Crystal, Space group, System, Method, Remark, Result
an extra F atom in amorphous Ta36Si14N50, -, mean over cells, r2SCAN on a learned potential's geometries, "a learned potential made the glass; too high, as those sites weren't relaxed in DFT", median energy of its other sites above the most stable 2.07 eV
clean TiN(100) surface, -, "reaction MoOCl4 → MoOCl3* + Cl*, 1.16 nm² of surface per supercell", optB88-vdW//r2SCAN+rVV10, r2SCAN+rVV10 missed its lab check on barriers; other bonds change too; the adsorbed molecule has a nearly broken bond, transition-state energy relative to the adsorbed state 0.55 eV
orthorhombic Li4La3Ge4, #71, "relaxed using the r2SCAN functional, a the shortest axis and c the longest", r2SCAN + Boltzmann transport with a constant relaxation time, this method missed its lab check on Hall coefficients for a constant mean free path; so anisotropic that a polycrystal's value can lie far from the mean, "ordinary Hall effect (OHE) coefficient in a weak a-axis magnetic field at 295 K (negative for electrons) -2.42 ×10⁻¹⁰ m³/C; initial slope dρ_H/dB of the ordinary Hall resistivity for B ∥ b at 295 K (negative if electron-like) 7.07 ×10⁻¹⁰ m³/C; low-field ordinary Hall coefficient RH at 295 K for B ∥ c 15.8 ×10⁻¹⁰ m³/C; ordinary Hall effect (OHE) coefficient averaged over orientations at 295 K (weak field, negative for electrons) 6.81 ×10⁻¹⁰ m³/C"
a-InGaZnO (In:Ga:Zn = 4:2:3), -, "O atom (neighbours In at 2.01 Å (which has 4 O), In at 2.17 Å (6 O), In at 2.30 Å (6 O), Zn at 2.32 Å (5 O); 2.28 Å from the defect) at an O vacancy (charge +2; the missing O was bonded to 2 In and 1 Zn; nearest metals Zn at 2.0 Å, In at 2.4 Å, In at 2.6 Å, In at 3.1 Å and Zn at 3.1 Å), broadening of 1 eV, energy axis shifted so the ZnO peak matches experiment", LAK with a full core hole on r2SCAN geometries, not checked against measurements; a learned potential made the glass, maximum cross-section σ_max of the 1st of 3 O K-edge absorption peaks 0.99 Mb; σ_abs at O K-edge peak 2 of 3 0.53 Mb; O K-edge XANES peak cross-section (peak 3 of 3) 0.53 Mb